At the PBE+D3(BJ) level, VS2 (P-3m1, trigonal) shows a volume per atom of 16.0 Å³ per atom.